First-principles data

[PBEsol on HSE06 geometries] diamond cubic Si (space group Fd-3m), Sn on Si's site next to interstitial Fe, charge +1, spin 3/2, about C2v symmetry, nucleus: Si with 4 Si at 2.35 to 2.39 Å and 1 Fe at 2.79 Å, 2.79 Å from the atom with the most spin: net spin on the atom (in its Voronoi cell) = -0.006 electrons